We ran DFT (r2SCAN) on the (100) surface of SiGe (Iba2, #45) (hydrogen-terminated film, 13.5 Å thick) (remark: doubtful: it includes the strain energy of another functional's geometry) and found that its surface energy relative to the bulk and H2 molecules is 0.146 J/m².
We ran DFT-PBEsol on the (110) surface of germanium (hydrogen-terminated film, 10.1 Å thick) and found that its surface energy relative to the bulk and H2 molecules is 0.375 J/m².
We ran DFT (LDA) on the (110) surface of beta-silicon carbide (hydrogen-terminated film, 4.6 Å thick) (remark: doubtful: it includes the strain energy of another functional's geometry) and found that its surface energy relative to the bulk and H2 molecules is -0.405 J/m².
We ran DFT-PBE on the (111) surface of silicon (hydrogen-terminated film, 15.7 Å thick) and found that its surface energy relative to the bulk and H2 molecules is 0.116 J/m².